| Compound | Symmetry | System | Functional | Electronic density of states near the Fermi level (within about 0.4 eV) [states/eV per atom] |
|---|---|---|---|---|
| Nb4CuSi | P4/mcc | Pt substituting for Cu, 1 in 4 | rMS-RPBEl | 0.851 |